{"formula": "Rb2KYCl6", "sg": "P2_1/c", "xc": "r2SCAN+rVV10", "conduction-band density-of-states effective mass [mₑ]": 5.6, "effective DOS N_c (T = 300 K) [cm⁻³]": 3.3e+20, "energy separation to the next conduction band [eV]": 0.00, "hole mass [mₑ]": 21, "hole DOS effective mass [mₑ]": 20, "effective valence band density of states (300 K) [cm⁻³]": 2.2e+21}
{"formula": "Mg14MnCrO16", "sg": "Pmmm", "xc": "r2SCAN+U", "conduction-band density-of-states effective mass [mₑ]": 4.4, "effective DOS N_c (T = 300 K) [cm⁻³]": 2.3e+20, "energy of the next same-spin conduction band above the lowest conduction band [eV]": 0.40, "hole mass [mₑ]": 8.5, "hole DOS effective mass [mₑ]": 7.1, "effective valence band density of states (300 K) [cm⁻³]": 4.7e+20}
{"formula": "RhSnTe", "sg": "P21/c", "xc": "r2SCAN meta-GGA", "conduction-band density-of-states effective mass [mₑ]": 0.69, "effective DOS N_c (T = 300 K) [cm⁻³]": 1.4e+19, "energy separation to the next conduction band [eV]": 0.00, "hole mass [mₑ]": 0.30, "hole DOS effective mass [mₑ]": 0.44, "effective valence band density of states (300 K) [cm⁻³]": 7.4e+18}
{"formula": "CaCuO(AsO4)", "sg": "P212121", "xc": "r2SCAN meta-GGA", "conduction-band density-of-states effective mass [mₑ]": 11, "effective DOS N_c (T = 300 K) [cm⁻³]": 9.1e+20, "energy separation to the next conduction band [eV]": 0.00, "hole mass [mₑ]": 6.1, "hole DOS effective mass [mₑ]": 14, "effective valence band density of states (300 K) [cm⁻³]": 1.3e+21}
{"formula": "ZrSb4O12", "sg": "I4/mmm", "xc": "r2SCAN meta-GGA", "conduction-band density-of-states effective mass [mₑ]": 0.41, "effective DOS N_c (T = 300 K) [cm⁻³]": 6.6e+18, "energy separation to the next conduction band [eV]": 0.67, "hole mass [mₑ]": 5.2, "hole DOS effective mass [mₑ]": 10, "effective valence band density of states (300 K) [cm⁻³]": 8.3e+20}
{"formula": "Rb5InI6", "sg": "C2/m", "xc": "r2SCAN+rVV10", "conduction-band density-of-states effective mass [mₑ]": 1.3, "effective DOS N_c (T = 300 K) [cm⁻³]": 3.6e+19, "energy separation to the next conduction band [eV]": 0.24, "hole mass [mₑ]": 5.4, "hole DOS effective mass [mₑ]": 6.1, "effective valence band density of states (300 K) [cm⁻³]": 3.8e+20}
{"formula": "Ac2UNpN6", "sg": "Fm-3m", "xc": "r2SCAN meta-GGA", "conduction-band density-of-states effective mass [mₑ]": 1.4, "effective DOS N_c (T = 300 K) [cm⁻³]": 4.2e+19, "energy of the next same-spin conduction band above the lowest conduction band [eV]": 0.00, "ΔE from CBM to opposite-spin CBM [eV]": 0.10, "hole mass [mₑ]": 0.79, "hole DOS effective mass [mₑ]": 1.0}
{"formula": "H2Si2O3", "sg": "R-3", "xc": "r2SCAN+rVV10", "conduction-band density-of-states effective mass [mₑ]": 1.4, "effective DOS N_c (T = 300 K) [cm⁻³]": 4.1e+19, "energy separation to the next conduction band [eV]": 0.58, "hole mass [mₑ]": 12, "hole DOS effective mass [mₑ]": 7.2, "effective valence band density of states (300 K) [cm⁻³]": 4.9e+20}
{"formula": "Ga7BN8", "sg": "Cm", "xc": "r2SCAN meta-GGA", "conduction-band density-of-states effective mass [mₑ]": 0.23, "effective DOS N_c (T = 300 K) [cm⁻³]": 2.7e+18, "energy separation to the next conduction band [eV]": 1.50, "hole mass [mₑ]": 1.7, "hole DOS effective mass [mₑ]": 2.6, "effective valence band density of states (300 K) [cm⁻³]": 1e+20}
{"formula": "Rb3Pa3UN8", "sg": "R-3m", "xc": "r2SCAN meta-GGA", "conduction-band density-of-states effective mass [mₑ]": 4.1, "effective DOS N_c (T = 300 K) [cm⁻³]": 2e+20, "energy separation to the next conduction band [eV]": 0.39, "hole mass [mₑ]": 1.6, "hole DOS effective mass [mₑ]": 3.6, "effective valence band density of states (300 K) [cm⁻³]": 1.7e+20}
{"formula": "Na3Sr2EuBiAs2", "sg": "Amm2", "xc": "r2SCAN+rVV10", "conduction-band density-of-states effective mass [mₑ]": 0.13, "effective DOS N_c (T = 300 K) [cm⁻³]": 1.1e+18, "energy of the next same-spin conduction band above the lowest conduction band [eV]": 0.39, "ΔE from CBM to opposite-spin CBM [eV]": 0.20, "hole mass [mₑ]": 8.0, "hole DOS effective mass [mₑ]": 5.2}
{"formula": "CdCN3H6I3", "sg": "Cc", "xc": "r2SCAN+rVV10", "conduction-band density-of-states effective mass [mₑ]": 0.43, "effective DOS N_c (T = 300 K) [cm⁻³]": 7e+18, "energy separation to the next conduction band [eV]": 0.26, "hole mass [mₑ]": 2.6, "hole DOS effective mass [mₑ]": 5.9, "effective valence band density of states (300 K) [cm⁻³]": 3.6e+20}
{"formula": "Ba2OsN4", "sg": "P2_1/m", "xc": "r2SCAN meta-GGA", "conduction-band density-of-states effective mass [mₑ]": 1.9, "effective DOS N_c (T = 300 K) [cm⁻³]": 6.4e+19, "energy separation to the next conduction band [eV]": 0.56, "hole mass [mₑ]": 12, "hole DOS effective mass [mₑ]": 18, "effective valence band density of states (300 K) [cm⁻³]": 1.9e+21}
{"formula": "ordered Cs1.5Na0.5HgCl4", "sg": "P-3m1", "xc": "r2SCAN+rVV10", "conduction-band density-of-states effective mass [mₑ]": 0.57, "effective DOS N_c (T = 300 K) [cm⁻³]": 1.1e+19, "energy separation to the next conduction band [eV]": 0.51, "hole mass [mₑ]": 3.3, "hole DOS effective mass [mₑ]": 6.4, "effective valence band density of states (300 K) [cm⁻³]": 4.1e+20}
{"formula": "Cs2AgBiI6", "sg": "Fm-3m", "xc": "r2SCAN+rVV10", "conduction-band density-of-states effective mass [mₑ]": 0.56, "effective DOS N_c (T = 300 K) [cm⁻³]": 1e+19, "energy separation to the next conduction band [eV]": 2.29, "hole mass [mₑ]": 0.38, "hole DOS effective mass [mₑ]": 1.1, "effective valence band density of states (300 K) [cm⁻³]": 2.8e+19}
{"formula": "Mn(H2SO4)2(HSO4)2", "sg": "P2_1/c", "xc": "r2SCAN+U+rVV10", "conduction-band density-of-states effective mass [mₑ]": 0.35, "effective DOS N_c (T = 300 K) [cm⁻³]": 5.1e+18, "energy of the next same-spin conduction band above the lowest conduction band [eV]": 0.52, "ΔE from CBM to opposite-spin CBM [eV]": 0.19, "hole mass [mₑ]": 6.0, "hole DOS effective mass [mₑ]": 6.7}
{"formula": "C11H13BrO", "sg": "P2_1", "xc": "r2SCAN+rVV10", "conduction-band density-of-states effective mass [mₑ]": 4.3, "effective DOS N_c (T = 300 K) [cm⁻³]": 2.2e+20, "energy separation to the next conduction band [eV]": 0.05, "hole mass [mₑ]": 4.3, "hole DOS effective mass [mₑ]": 7.6, "effective valence band density of states (300 K) [cm⁻³]": 5.2e+20}
{"formula": "SnSe2", "sg": "Ibam", "xc": "r2SCAN+rVV10", "conduction-band density-of-states effective mass [mₑ]": 0.52, "effective DOS N_c (T = 300 K) [cm⁻³]": 9.3e+18, "energy separation to the next conduction band [eV]": 1.44, "hole mass [mₑ]": 1.1, "hole DOS effective mass [mₑ]": 1.5, "effective valence band density of states (300 K) [cm⁻³]": 4.8e+19}
{"formula": "Li4ScUO6", "sg": "C2", "xc": "r2SCAN+U", "conduction-band density-of-states effective mass [mₑ]": 18, "effective DOS N_c (T = 300 K) [cm⁻³]": 1.9e+21, "energy of the next same-spin conduction band above the lowest conduction band [eV]": 0.01, "ΔE from CBM to opposite-spin CBM [eV]": 0.10, "hole DOS effective mass [mₑ]": 19, "effective valence band density of states (300 K) [cm⁻³]": 2e+21}
{"formula": "Rb2Sr(TeO3)2", "sg": "R-3m", "xc": "r2SCAN meta-GGA", "conduction-band density-of-states effective mass [mₑ]": 6.5, "effective DOS N_c (T = 300 K) [cm⁻³]": 4.2e+20, "energy separation to the next conduction band [eV]": 0.46, "hole mass [mₑ]": 6.4, "hole DOS effective mass [mₑ]": 13, "effective valence band density of states (300 K) [cm⁻³]": 1.2e+21}
{"formula": "KCu(CO3)2", "sg": "R-3", "xc": "r2SCAN meta-GGA", "conduction-band density-of-states effective mass [mₑ]": 20, "effective DOS N_c (T = 300 K) [cm⁻³]": 2.3e+21, "energy of the next same-spin conduction band above the lowest conduction band [eV]": 0.00, "ΔE from CBM to opposite-spin CBM [eV]": 4.56, "hole mass [mₑ]": 3.9, "hole DOS effective mass [mₑ]": 8.6}
{"formula": "Tl2DyHoSe4", "sg": "P2/m", "xc": "r2SCAN+rVV10", "conduction-band density-of-states effective mass [mₑ]": 2.8, "effective DOS N_c (T = 300 K) [cm⁻³]": 1.2e+20, "energy separation to the next conduction band [eV]": 0.00, "hole mass [mₑ]": 0.28, "hole DOS effective mass [mₑ]": 0.31, "effective valence band density of states (300 K) [cm⁻³]": 4.3e+18}
{"formula": "Na3Bi2NpS6", "sg": "C2/m", "xc": "r2SCAN meta-GGA", "conduction-band density-of-states effective mass [mₑ]": 1.8, "effective DOS N_c (T = 300 K) [cm⁻³]": 5.9e+19, "energy of the next same-spin conduction band above the lowest conduction band [eV]": 0.25, "hole DOS effective mass [mₑ]": 14, "effective valence band density of states (300 K) [cm⁻³]": 1.4e+21, "valence-band separation E_v1 − E_v2 within the VBM spin channel [eV]": 0.11}
{"formula": "ordered Mg0.5Zn0.5GeO3", "sg": "C2/c", "xc": "r2SCAN meta-GGA", "conduction-band density-of-states effective mass [mₑ]": 0.34, "effective DOS N_c (T = 300 K) [cm⁻³]": 4.9e+18, "energy separation to the next conduction band [eV]": 2.60, "hole mass [mₑ]": 3.7, "hole DOS effective mass [mₑ]": 8.2, "effective valence band density of states (300 K) [cm⁻³]": 5.9e+20}
{"formula": "CuN4S4Cl2", "sg": "Pnma", "xc": "r2SCAN+rVV10", "conduction-band density-of-states effective mass [mₑ]": 16, "effective DOS N_c (T = 300 K) [cm⁻³]": 1.6e+21, "energy of the next same-spin conduction band above the lowest conduction band [eV]": 0.00, "hole mass [mₑ]": 26, "hole DOS effective mass [mₑ]": 9.3, "effective valence band density of states (300 K) [cm⁻³]": 7.1e+20}
{"formula": "LiIn2TiCl6", "sg": "P-1", "xc": "r2SCAN+U", "conduction-band density-of-states effective mass [mₑ]": 4.9, "effective DOS N_c (T = 300 K) [cm⁻³]": 2.8e+20, "energy of the next same-spin conduction band above the lowest conduction band [eV]": 0.02, "hole mass [mₑ]": 4.5, "hole DOS effective mass [mₑ]": 4.6, "effective valence band density of states (300 K) [cm⁻³]": 2.5e+20}
{"formula": "C12H8F2N2O2", "sg": "P-1", "xc": "r2SCAN+rVV10", "conduction-band density-of-states effective mass [mₑ]": 9.8, "effective DOS N_c (T = 300 K) [cm⁻³]": 7.7e+20, "energy separation to the next conduction band [eV]": 0.06, "hole mass [mₑ]": 3.2, "hole DOS effective mass [mₑ]": 5.3, "effective valence band density of states (300 K) [cm⁻³]": 3.1e+20}
{"formula": "Nb3TeI4Cl3", "sg": "P3m1", "xc": "r2SCAN+rVV10", "conduction-band density-of-states effective mass [mₑ]": 5.8, "effective DOS N_c (T = 300 K) [cm⁻³]": 3.5e+20, "energy separation to the next conduction band [eV]": 0.63, "hole mass [mₑ]": 9.4, "hole DOS effective mass [mₑ]": 16, "effective valence band density of states (300 K) [cm⁻³]": 1.6e+21}
{"formula": "YSb3O9", "sg": "Cmcm", "xc": "r2SCAN meta-GGA", "conduction-band density-of-states effective mass [mₑ]": 0.37, "effective DOS N_c (T = 300 K) [cm⁻³]": 5.7e+18, "energy separation to the next conduction band [eV]": 1.14, "hole mass [mₑ]": 2.1, "hole DOS effective mass [mₑ]": 4.5, "effective valence band density of states (300 K) [cm⁻³]": 2.4e+20}
{"formula": "trigonal FeGa2S4", "xc": "r2SCAN+rVV10", "conduction-band density-of-states effective mass [mₑ]": 7.6, "effective DOS N_c (T = 300 K) [cm⁻³]": 5.3e+20, "energy of the next same-spin conduction band above the lowest conduction band [eV]": 0.00, "hole mass [mₑ]": 6.2, "hole DOS effective mass [mₑ]": 9.3, "effective valence band density of states (300 K) [cm⁻³]": 7.1e+20}
{"formula": "LiNiGeO4", "sg": "Imma", "xc": "r2SCAN+U", "conduction-band density-of-states effective mass [mₑ]": 3.2, "effective DOS N_c (T = 300 K) [cm⁻³]": 1.4e+20, "energy of the next same-spin conduction band above the lowest conduction band [eV]": 0.00, "ΔE from CBM to opposite-spin CBM [eV]": 1.56, "hole mass [mₑ]": 2.1, "hole DOS effective mass [mₑ]": 1.5}
{"formula": "Rb2UPuO6", "sg": "Fm-3m", "xc": "r2SCAN meta-GGA", "conduction-band density-of-states effective mass [mₑ]": 4.2, "effective DOS N_c (T = 300 K) [cm⁻³]": 2.2e+20, "energy of the next same-spin conduction band above the lowest conduction band [eV]": 0.02, "ΔE from CBM to opposite-spin CBM [eV]": 0.10, "hole mass [mₑ]": 5.0, "hole DOS effective mass [mₑ]": 5.3}